Formula  Space group  Case  Functional  Direction-averaged surface stress (tensile positive) [N/m]
orthorhombic NiIrO4(110)  Cmmm  top layer half a layer of Ni, then O  r²SCAN  -1.5
orthorhombic Zr3GaN(010)  Cmcm  top layer half a layer of Ga, then 2 Zr  r²SCAN  1.8
hexagonal BaZnSn(0001)  P63/mmc  top layer half a layer of Ba, then ZnSn  r²SCAN  -0.1
LiCa3OsO6  R-3c  (01-12) surface, ending in half a plane of LiCa over O  r²SCAN  0.6
Hf2CuSb3  P-4m2  (110) surface, ending in half a plane of Hf2Sb2 over CuSb  r²SCAN  -0.6
monoclinic ZrTeSeS(10-1)  P21/m  top layer Se, then Zr  r²SCAN+rVV10  0.2
C9H7BrCuN3O2  P-1  (111) surface, ending in OH2 (out of C4O2H4) over C4OH2 (out of C4O2H4) and CuC4N2H  r²SCAN+rVV10  0.2
YPdGa  Pnma  (001) surface, ending in Ga over Pd  r²SCAN  0.7
orthorhombic BaVN2(021)  Cmce  top layer VN2, then BaV  r²SCAN  -0.4
tetragonal ScB4(100)  P4/mbm  top layer ScB, then B  r²SCAN  0.0
Sr6Pd2Au  P-31m  (0001) surface, ending in half a plane of Au over 3 Sr  r²SCAN  -0.2
tetragonal AgCu2SbTe4(101)  I-42m  top layer half a layer of Ag, then Te  r²SCAN+rVV10  -0.3